Computed values

crystal, space group, system, functional, result
Tb3Ir4Ge13, Pm-3n, 193Ir Mössbauer spectrum, r2SCAN, iridium isomer shift referenced to metallic iridium -0.08 mm/s
Al3Y2, No. 43, -, r2SCAN, μ_0M 0.018 T; spin polarization of the density of states at the Fermi level 13 %